crystal & space group & system & functional & surface energy [J/m²] \\
\hline
delafossite ScCuO$_2$(11$\bar{2}$0) surface & R$\bar{3}$m & 4.8 Å film & PET-OMAD-S+D3(BJ) (machine-learned potential) & 1.58 \\